{"compound": "(211) Pt5Rh4 surface", "space_group": "No. 139", "method": "DFT (r2SCAN)", "work function [eV]": 5.03}
{"compound": "(01-12) Fe5Si surface", "space_group": "No. 164", "method": "DFT (r2SCAN)", "work function [eV]": 4.75}
{"compound": "AcAu2Cd4", "space_group": "I4/mmm", "system": "(100) surface", "method": "DFT (r2SCAN)", "work function [eV]": 3.09}
{"compound": "(103) BiTl2Te3 surface", "space_group": "No. 71", "method": "RPBE", "work function [eV]": 4.76}
{"compound": "(211) Th3Si2 surface", "space_group": "No. 127", "method": "DFT (r2SCAN)", "work function [eV]": 3.16}
{"compound": "(11-21) Ag5Ba surface", "space_group": "No. 191", "method": "DFT (r2SCAN)", "work function [eV]": 3.23}
{"compound": "Pd3Ag4", "space_group": "Immm", "system": "(110) surface", "method": "DFT (r2SCAN)", "work function [eV]": 4.80}
{"compound": "(110) AlRh2Sc6 surface", "space_group": "No. 71", "method": "DFT (r2SCAN)", "work function [eV]": 3.57}
{"compound": "(211) AlTa3 surface", "space_group": "No. 223", "method": "r²SCAN+rVV10", "work function [eV]": 4.11}
{"compound": "(121) Pd5CaAs2 surface", "space_group": "No. 71", "method": "DFT (r2SCAN)", "work function [eV]": 4.47}
{"compound": "(110) L21 SnTiPd2 surface", "method": "DFT (r2SCAN)", "work function [eV]": 4.43}
{"compound": "(210) Ti2ZrGe surface", "space_group": "No. 86", "method": "r²SCAN+rVV10", "work function [eV]": 3.96}